Calculated properties

gaseous YCl3(SMe2), name: trichloro(dimethyl sulfide)yttrium; ωB97M-V//ωB97X-D3(BJ); S 3p character of the excess-electron orbital in the fragmented anion 79 %; C 2p character of the excess-electron orbital in the fragmented anion 9 %; H 1s character of the excess-electron orbital in the fragmented anion 5 %; √⟨r²⟩ for the orbital holding the added electron in the fragmented anion 1.9 Å